DFT results

## (110) cubic V3Ru surface (space group Fm-3m), film 6.3 angstroms in thickness
PBEsol results
surface energy: 3.2 J/m2

## (001) orthorhombic WIr2Al8 surface (space group Immm), film 5.5 angstroms in thickness
MACE-MPA-0 (machine-learned potential) results
surface energy: 1.7 J/m2